First-principles data

When KNaScTe4Y [#10] is calculated with PET-MAD-S 1.6+D3(BJ) (machine-learned potential), the isotropic shear modulus μ (Hill approximation) is 20.64 GPa, the isotropic Young's modulus in the Voigt–Reuss–Hill (VRH) scheme is 51.28 GPa, the highest Gamma-point phonon wavenumber of the calculated cell is 228.1 cm-1, the alloy formation enthalpy from the P2/m parent compounds K2YScTe4 and Na2YScTe4 is 26.47 meV per atom, the Poisson's ratio ν_H in the Hill approximation is 0.242 and the v_L (polycrystal) is 3.621 km/s.

We ran MACE-MPA-0 (machine-learned potential) on TaV5Rh2 [P-4m2] and found that its isotropic shear modulus μ (Hill approximation) is 85.35 GPa, its isotropic Young's modulus in the Voigt–Reuss–Hill (VRH) scheme is 224.6 GPa, its elastic modulus C11 is 329.1 GPa, its elastic modulus C12 is 157.2 GPa, its elastic modulus C13 is 134.0 GPa and its elastic modulus C33 is 319.1 GPa.

When N2O3Sc4 [#12] is calculated with PET-OMat-S+D3(BJ) (machine-learned potential), the isotropic shear modulus μ (Hill approximation) is 84.19 GPa, the isotropic Young's modulus in the Voigt–Reuss–Hill (VRH) scheme is 212.5 GPa, the Poisson's ratio ν_H in the Hill approximation is 0.262, the v_L (polycrystal) is 8.270 km/s, the v_t (polycrystal) is 4.694 km/s and the elastic Debye temperature θ_D is 672.1 K.

When Mo3Nb2Ta [#65] is calculated with PET-OMat-S (machine-learned potential), the isotropic shear modulus μ (Hill approximation) is 57.82 GPa, the isotropic Young's modulus in the Voigt–Reuss–Hill (VRH) scheme is 159.1 GPa, the Poisson's ratio ν_H in the Hill approximation is 0.376, the v_L (polycrystal) is 5.213 km/s, the v_t (polycrystal) is 2.324 km/s and the elastic Debye temperature θ_D is 304.1 K.

When Co2Al3 [P-3m1] is calculated with SevenNet-l3i5 (machine-learned potential), the isotropic shear modulus μ (Hill approximation) is 72.76 GPa, the isotropic Young's modulus in the Voigt–Reuss–Hill (VRH) scheme is 188.7 GPa, the elastic modulus C11 is 247.1 GPa, the elastic modulus C12 is 113.5 GPa, the elastic modulus C13 is 97.96 GPa and the elastic modulus C33 is 278.4 GPa.

When Au2InSn [#160] is calculated with PET-OMAD-S (machine-learned potential), the isotropic shear modulus μ (Hill approximation) is 5.03 GPa, the isotropic Young's modulus in the Voigt–Reuss–Hill (VRH) scheme is 14.76 GPa, the elastic modulus C11 is 84.08 GPa, the elastic modulus C12 is 79.14 GPa, the elastic modulus C13 is 72.27 GPa and the elastic modulus C33 is 84.79 GPa.

When Al2LiNaO4 [#166] ((1,1) superlattice) is calculated with PET-MAD-S 1.6 (machine-learned potential), the isotropic shear modulus μ (Hill approximation) is 113.3 GPa, the isotropic Young's modulus in the Voigt–Reuss–Hill (VRH) scheme is 269.6 GPa, the elastic modulus C11 is 379.9 GPa, the elastic modulus C12 is 85.36 GPa, the elastic modulus C13 is 30.67 GPa and the elastic modulus C33 is 277.4 GPa.

We ran PET-OMAD-S (machine-learned potential) on Mg2Sc6N [Fm-3m] and found that its isotropic shear modulus μ (Hill approximation) is 33.70 GPa, its isotropic Young's modulus in the Voigt–Reuss–Hill (VRH) scheme is 85.14 GPa, its elastic modulus C11 is 85.17 GPa, its elastic modulus C12 is 47.35 GPa, its elastic modulus C44 is 49.60 GPa and its Poisson's ratio ν_H in the Hill approximation is 0.263.